Cu in Fm-3m, Co-H pair (Co on Cu's site and interstitial H), 108-site supercell, 3.99 Å apart, sharing 1 host neighbour, H beside 6 Cu by r²SCAN (remark: a lower filling of the d orbitals may be missing) => magnetic moment of Co 1.87 μB, magnetic moment of H 0.00 μB
ZrSi2 in Cmcm, Co on Si's site, the lowest of the inequivalent sites by optB86b-vdW on r2SCAN geometries => magnetic moment of Co 0.13 μB
Ru in P63/mmc, solute Co on the (0001) surface, unreconstructed, with the A step (close-packed, with a square microfacet), on the vicinal (01-19) surface with terraces 10.5 Å wide on average, between A and B steps in turn, one Co per 8.1 Å of step, with Co as an adatom on the terrace, in an fcc hollow by GGA-PBEsol => magnetic moment of Co 1.7 μB